DFT results

## Ca2LaFeO6 (No. 148)
PBE results
magnetization M: 0.30 Bohr magnetons per atom

## FeNiB (No. 69), ε_[001] = +1.5%, uniaxial
MACE-MPA-0 (machine-learned potential) results
volume per atom: 9.0 A^3/atom

## hexagonal InGaO3 (P63/mmc)
PBEsol results
lowest zone-centre optic mode frequency (negative when imaginary): 82.21 cm-1
relative permittivity εr (electronic contribution, averaged over directions): 4.548
polarization-averaged long-wavelength refractive index: 2.132

## CsInP2S6 (No. 44)
PBEsol results
remark: doubtful
directionally averaged hole effective mass (harmonic mean): 0.920 mₑ

## Ba2LaFe3O9 (P-3m1), at 5 GPa
LDA results
a: 5.380 Å
unit-cell edge length c: 6.560 Å
density ρ: 7.321 g/cm³
average nearest-neighbor distance: 2.050 Å
minimum distance from O to its nearest neighbors: 1.893 Å
distance from oxygen to the furthest atom in its first coordination sphere: 1.909 Å

## Ni3Ag3Sn2 (P-4m2), -2% biaxial strain in the (110) plane
PBE results
volume per atom: 15.9 A^3/atom

## yttrium niobate (YNbO4) (No. 115)
SevenNet-0 (machine-learned potential) results
ΔEf: -2.90 eV atom⁻¹

## hafnium oxide (HfO2) (No. 62)
PBE results
electron band mass: 0.61 mₑ